First-principles data

Q: What does r²SCAN+rVV10 give for a Cl atom (in Cl3HMoS; bonded to Mo; one of 3 alike) of the adsorbed product of the step O-MoCl4* + H2S → O-MoCl3(SH)* + HCl (earlier: MoCl5 binds at O-H and loses Cl as HCl) on OH-terminated α-cristobalite SiO2(101) bearing 4.9 single Si–OH groups per square nanometer (at a coverage of 0.61/nm²) (remark: the product may have lower forms)?
A: The bond length Cl-Mo is 2.29 Å and the height above the adsorbate-free surface's top heavy atom is 1.2 Å.